{"compound": "clinopyroxene MgGeO3", "space_group": "C2/c", "system": "gold substituting for magnesium (site 1 of 2), site fraction 1/8", "method": "r2SCAN+rVV10", "cell spin magnetic moment [μB]": 1, "maximum local spin moment [μB]": 0.563}
{"compound": "fluorite NpO2", "system": "yttrium substituting for neptunium, site fraction 1/8", "method": "r²SCAN", "cell spin magnetic moment [μB]": 20, "maximum local spin moment [μB]": 2.580}
{"compound": "TaCo2", "space_group": "Fd-3m", "system": "indium substituting for cobalt, site fraction 1/16", "method": "HSE06", "remark": "doubtful", "cell spin magnetic moment [μB]": 34.44}
{"compound": "RbFeS2O8", "space_group": "P-3", "system": "neutral sulfur vacancy defect, supercell size: 36 atoms", "method": "GGA-PBEsol", "remark": "not the ground state; doubtful: two programs disagree under PBEsol", "cell spin magnetic moment [μB]": 15}
{"compound": "wakefieldite (YVO4)", "system": "calcium substituting for vanadium, site fraction 1/6", "method": "r²SCAN", "cell spin magnetic moment [μB]": 3, "maximum local spin moment [μB]": 0.660}
{"compound": "hexagonal β-CuCNS", "system": "selenium substituting for nitrogen, site fraction 1/8", "method": "optB88-vdW", "cell spin magnetic moment [μB]": 1, "maximum local spin moment [μB]": 0.411}
{"compound": "pyroxene NaMnGe2O6", "system": "nitrogen substituting for oxygen (4-fold site), with 8.33% nitrogen", "method": "GGA-PBEsol", "cell spin magnetic moment [μB]": 7, "maximum local spin moment [μB]": 3.154}
{"compound": "ferroelectric LiTaO3", "space_group": "R3c", "system": "Rh substituting for Ta, 1 in 8", "method": "GGA-PBEsol", "cell spin magnetic moment [μB]": 1.999, "maximum local spin moment [μB]": 0.977}
{"compound": "K5CuSb2", "space_group": "R-3m", "system": "nickel substituting for copper, site fraction 1/4", "method": "GGA-PBEsol", "cell spin magnetic moment [μB]": 1, "maximum local spin moment [μB]": 0.584}
{"compound": "Ga6NP5", "space_group": "C222", "system": "neutral native phosphorus interstitial, supercell size: 24 atoms", "method": "GGA-PBEsol", "cell spin magnetic moment [μB]": 1, "maximum local spin moment [μB]": 0.130}
{"compound": "TlCr5Se8", "space_group": "C2/m", "system": "neutral native thallium interstitial, supercell size: 28 atoms", "method": "SCAN+rVV10", "cell spin magnetic moment [μB]": 31, "maximum local spin moment [μB]": 3.224}
{"compound": "HgO", "space_group": "P3_221", "system": "phosphorus substituting for oxygen, site fraction 1/12", "method": "rVV10", "cell spin magnetic moment [μB]": 1, "maximum local spin moment [μB]": 0.337}
{"compound": "BaTlAs", "space_group": "P3m1", "system": "cadmium substituting for thallium, site fraction 1/9", "method": "GGA-PBEsol", "remark": "doubtful", "cell spin magnetic moment [μB]": 0.481, "maximum local spin moment [μB]": 0.065}
{"compound": "Tl3Cu3Ta2S8", "space_group": "P1", "system": "arsenic substituting for sulfur (site 1 of 4), site fraction 1/16", "method": "r²SCAN", "cell spin magnetic moment [μB]": 1, "maximum local spin moment [μB]": 0.248}
{"compound": "Ca3TeO6", "space_group": "P21/c", "system": "As substituting for O (site 2 of 3), 1 in 24", "method": "MGGAC", "cell spin magnetic moment [μB]": 1.01, "maximum local spin moment [μB]": 0.371}
{"compound": "Al2Se2Te", "space_group": "I4_1md", "system": "iodine substituting for tellurium, site fraction 1/8", "method": "r²SCAN", "cell spin magnetic moment [μB]": 1, "maximum local spin moment [μB]": 0.153}